Calculated properties

Calculations on MoO9Te2 in Cmmm with PBE yield a cell volume per atom of 15.1 Å³ per atom. Calculations on C2CuGaO6 in R-3 with PBEsol yield a cell volume per atom of 9.3 Å³ per atom.